First-principles data

HfS3Se5Sn3 (space group P3m1)
functional: MGGAC
CBM effective mass: 0.54 mₑ

CsO8P2Rb2Sc (space group P-3m1)
functional: r2SCAN+D3(BJ)-ATM
CBM effective mass: 1.36 mₑ

Au2In2TeSe3 (space group P1)
functional: GGA-PBEsol
CBM effective mass: 0.42 mₑ

Sr2V2O7 (strontium pyrovanadate) (space group C2/m)
functional: r2SCAN+D3(BJ)
remark: doubtful
CBM effective mass: 2.33 mₑ

Cs2KLa3Se6 (space group C2/m)
functional: r2SCAN meta-GGA
remark: doubtful
CBM effective mass: 0.62 mₑ

HfGeO4 (hafnium germanate) (space group Pmn2_1)
functional: GGA-PBEsol
CBM effective mass: 0.38 mₑ

Cd2O4Zr (space group Imma)
functional: r2SCAN+D3(BJ)
CBM effective mass: 0.33 mₑ

AuFSSr (space group P4/nmm)
functional: optB88-vdW
CBM effective mass: 0.28 mₑ